Computed values

Al3Zr (I4/mmm), randomly located fluorine interstitial defects (F_i), D0₂₃-type, 5.8 for every 100 host lattice sites; r²SCAN on PBEsol geometries; density of states at the Fermi level: 0.27 states/(eV atom)
α-cristobalite SiO2(101) with a single-silanol surface concentration of 4.9 × 10¹⁴ cm⁻², reaction O-AsCl2* + H2O → O-AsCl(OH)* + HCl (co-reactant's ligand exchange; following O-H* + AsCl3 → O-AsCl2* + HCl; the grafted As is bonded to one O of the surface), 1.63 nm² surface cell; HSE06-D3(BJ)//r²SCAN+rVV10 with a CCSD(T) cluster correction (remark: not checked against measurements); adsorption energy before reaction (negative if bound): -0.76 eV; reaction energy (from the separated reactants to the separated products): 0.23 eV; reaction energy (from the separated reactants to the adsorbed products, before desorption): -0.13 eV; desorption energy of the gaseous product: 0.35 eV
MoCl4 adsorbed on Si-terminated Mo3Si(110) precovered with 7.4 CH3 per nm², 1.35 nm² cell; r²SCAN+rVV10//rev-vdW-DF2 (remark: the same calculation in rev-vdW-DF2 missed its lab check on clean surfaces; the layer has a lower arrangement that the search missed); adsorption energy (negative if bound): -0.41 eV
substitutional S at the Si site 3.4 Å below the Si/Ti-terminated TiSi(210) surface, lattice constants b < c < a; BEEF-vdW on rescaled rev-vdW-DF2 geometries (remark: the same calculation in rev-vdW-DF2 missed its lab check on pure metals); substitution energy (S taken from gaseous H2S minus H2, Si returned to solid Si): 0.30 eV; segregation energy (from the like site 5.0 Å deep, negative if this site is favored): -0.09 eV
Ga7AlAs8 (F-43m), rhodium-on-aluminum substitution (Rh(Al)), ordered alloy; DD-RSH-CAM (remark: spin-orbit coupling matters here, and is left out; less sure for a partly filled d or f shell; a lower state may be missing; a charge may not be stable); transition level above valence band (+1/0): 0.55 eV; transition level below conduction band (+1/0): 1.16 eV; transition level above valence band (0/-1): 0.62 eV; transition level below conduction band (0/-1): 1.09 eV
gas-phase dissociation Hf(NHtBu)(OMe)3 → Hf(OMe)3 + NHtBu; ωB97M-V//ωB97X-D3(BJ) (remark: not checked against measurements); bond dissociation energy at 0 K: 4.35 eV
(0001) face of wurtzite-structure ZnO after hydroxylation, carrying 5.6 OH bridges per nm², surface Zn atom (bonded to 5 O, and to Cl of the adsorbate; 0.9 Å below the adsorbate-free surface's top heavy atom) beside intact adsorbed AlCl3, coverage 0.92 × 10¹⁴ cm⁻²; r²SCAN ΔSCF on r²SCAN+rVV10 geometries (remark: its lab check passed, but had no case like this; the slab has an unscreened polarization field; partly dissociated, with a bond stretched by over 18%; the slab's own field lowers the top's lines by roughly 0.2 eV against the substrate's; at best metastable, as a reacted form is lower; a bond of the surface opens); core-level Zn 2p3/2 binding-energy shift (relative to the substrate's own line): 0.08 eV; initial-state part of the Zn 2p3/2 shift (relative to the substrate's own line): -0.34 eV
CoAl (Pm-3m), free-standing wire, 1.74 nm across and running along [110],, 84 atoms per unit cell, composition Al42Co42; DFT-PBEsol; density of states at the Fermi level: 0.570 states/(eV atom)
pristine ZrN(100), ordered monolayer of the carboxylic acid C11H5F17O2 (R-COOH → RCOO* + ½ H2, R = 1H,1H,2H,2H-perfluorodecyl); rev-vdW-DF2 (remark: not checked against measurements; a small difference, which magnifies errors); reaction energy per added molecule (on going from 2.73 to 3.18 per nm², negative if favourable): -3.1 eV; reaction energy per added molecule (on going from 3.18 to 3.82 per nm², negative if favourable): -3.6 eV
a Ga dangling bond (backed by three N) with added NH2 near the interface of Si3N4 on the polar faces of GaN, 0.6 Å into the GaN from interface 1, the Ga face, (0001), of GaN against Si3N4; HISS (remark: one site in one model; the site was built around H, so may be tight; a lower structure may be missing; its depth differs with its charge; not checked against measurements); passivation reaction energy (negative if exothermic) exchanging atoms with N2 molecules and H2 molecules (Fermi level at mid-gap of GaN): -0.59 eV; passivation reaction energy (negative if exothermic) from NH3, releasing 1/2 H2 (Fermi level at mid-gap of GaN): 0.63 eV
amorphous InGaZnO4 with no adsorbates or capping groups, etch step (*Br)(*OH)GaBr2 → the surface without it + GaBr3(g) (GaBr3 leaving; once the site has reacted with 3 HBr), Ga site with initial bond lengths Ga-O 1.93 Å and Ga-Br 2.28, 2.28, 2.39 Å, breaking the 1.93 Å bond, 1.16 nm² cell; r²SCAN+rVV10 (remark: not checked against measurements; one patch of a glass that a learned potential made); reaction energy (to the separated products): 2.33 eV; desorption energy of the gaseous product: 2.27 eV
In-Zn-O in the amorphous phase (In:Zn at. ratio 2:1), O atom (bonded to 3 In at 2.13 to 2.18 Å), no defects, quench #3; LAK on r²SCAN geometries (remark: such values missed their lab check; a learned potential made the glass); quadrupole coupling C_Q of ¹⁷O: 3.17 MHz
reaction of HF with GaCl2(H2O)–NHGa(OH)2(H2O) (model compound for GaN) that cleaves the Ga–N linkage in aqueous solution, 3 added explicit waters, c(etchant) = 1 mol/L, via initial addition of the new group to the metal; PBE0-D3(BJ)/SMD//B3LYP-D4 (remark: this method missed its lab check; the change with temperature is unreliable; the metal has fewer neighbors than in many solids, so may react far more easily than its film; the metal may hold too few waters; ωB97M-V's barriers on metals are below measured ones; forms with a further bridge, which can be much lower, were left out); log10 of the Eyring rate per bond in s⁻¹ (80 °C, 1 mol/L of etchant): 3.2
CoSi2 (Fm-3m), interstitial He, most stable site, He next to 8 Si and 6 Co; DFT-r2SCAN (remark: rough, from a coarse k-mesh); relaxation volume: 3.8 Å³
the reaction PtCl2(CO)2* → PtCl2(CO)* + CO* on Si-terminated PtSi(011) (axes b < a < c) precovered with 3.8 N(CH3)2 per nm², 1.58 nm² cell; harmonic transition-state theory on r²SCAN+rVV10//rev-vdW-DF2 (remark: the same calculation in rev-vdW-DF2 missed its lab check on clean surfaces' barriers; any barrier to entering the layer is left out; DFT didn't follow the whole path; may be too fast, as any rise to the separated fragments isn't counted); log10 of the reaction probability per collision from the gas (300 °C, if the layer doesn't block it): 0.0
P21/c monoclinic phase of ZrO2 with La dopants on 12.5% of cation sites and W co-dopants on 6.25%, fully relaxed, single Zr26La4W2O64 SQS; r²SCAN+rVV10 (remark: the monoclinic phase is strongly distorted); density: 6.114 g/cm³; effective polar phonon frequency: 267 cm-1
amorphous indium gallium zinc oxide with an atomic ratio of In:Ga:Zn = 4:1:1, In atom (bonded to 6 O; 3.51 Å from the defect) at an O vacancy (charge +2; the missing O was bonded to 2 In and 1 Ga; nearest metals In at 2.5 Å, Ga at 2.6 Å, In at 2.6 Å, In at 3.2 Å and In at 3.5 Å); LAK on r²SCAN geometries (remark: such values missed their lab check, which had only other elements; a learned potential made the glass); quadrupole coupling C_Q of ¹¹⁵In: 92 MHz
cubic TaC, tantalum-vacancy-assisted migration of tantalum-site copper, path: the lowest for long-range travel; DFT-r2SCAN (remark: a rival form or path lies close; not checked against measurements); migration volume (positive if pressure raises the barrier): 7.2 Å³; slope of the migration barrier with tensile biaxial strain in the (001) plane (minimum over orientations): -250 meV/%; slope of the migration barrier with tensile biaxial strain in the (001) plane (maximum over orientations): -244 meV/%; slope of the migration barrier with tensile strain under uniaxial stress along [100] (minimum over orientations): -108 meV/%; slope of the migration barrier with tensile strain under uniaxial stress along [100] (maximum over orientations): -104 meV/%
Ta substituting for Hf at the 180° domain wall on (100) in ferroelectric orthorhombic (Pca2_1) HfO2, tetragonal pattern reversed, polar layers in register, charge +1, defect at (0, 0, 0) in the non-polar parent cell, one defect per 51 Å² of wall, wall moving with O crossing the cation plane; LDA on r²SCAN+rVV10 geometries (remark: not checked against measurements); barrier for the same area of wall without the defect: 0.124 eV
Ga-Zn-O in the amorphous phase (Ga:Zn at. ratio 2:1), Zn atom (bonded to 4 O; 3.38 Å from the defect) at an O vacancy holding one H (charge +1; as H on metal; the missing O was bonded to 3 Ga; nearest metals Ga at 1.7 Å, Ga at 2.1 Å, Ga at 3.0 Å, Ga at 3.0 Å and Zn at 3.1 Å); LAK on r²SCAN geometries (remark: such values missed their lab check; a learned potential made the glass); quadrupole coupling C_Q of ⁶⁷Zn: 23.4 MHz
pristine Rh(111), band of the umbrella of CH3 bonded to Si (3 modes per cell) at the reacting site after the step SiMe3(NMe2) → SiMe3* + NMe2*, 1.0 nm² supercell; r²SCAN+rVV10 (remark: such values missed their lab check in r2SCAN+rVV10; the product may have lower forms); harmonic wavenumber (intensity-weighted mean): 1243 cm-1; harmonic wavenumber with D in place of H: 971 cm-1
In-Zn-O in the amorphous phase (In:Zn at. ratio 5:1), Zn atom (bonded to 4 O; to 5 O without the defect; 2.25 Å from the defect) at interstitial H (charge -1; as a hydroxyl; nearest metals Zn at 2.2 Å, In at 2.4 Å, In at 2.5 Å, In at 2.7 Å and In at 3.1 Å); DFT-r2SCAN (remark: such values missed their lab check; a learned potential made the glass; the structure isn't a minimum in HSE06; it may ionize in a larger cell; metals trap two of the electrons, and in HSE06 such forms are almost never as stable as charge +1; includes a lasting rearrangement of the glass); quadrupole coupling C_Q of ⁶⁷Zn: 27.6 MHz; field-gradient asymmetry η: 0.43
V_O defect in the vicinity of the interface between HfO2 and the Ga-terminated (001) surface of GaAs, 5.7 Å into the amorphous HfO2 from interface 2, the lower cation-terminated (001) face of GaAs against HfO2, at a site bonded to 3 Hf; DFT-r2SCAN (remark: one site in one model; shallow levels aren't counted; includes a wider rearrangement of the stack; the defect moves or rebonds away from this site; a lower structure may be missing); stable charge across the gap of GaAs: 2 e
ligand-exchange pathway from RhF6 + TiCl4 to RhClF5 + TiCl3F in the gas phase; ωB97X-D3(BJ); Rh-F distance (reacting bond in the first reactant): 1.81 Å; Rh-F Mayer bond order (reacting bond in the first reactant): 0.90; Hirshfeld charge on the Rh in the first reactant: 1.05 e; Ti-Cl distance (reacting bond in the second reactant): 2.16 Å; Ti-Cl Mayer bond order (reacting bond in the second reactant): 1.20; Hirshfeld charge on the Ti in the second reactant: 0.42 e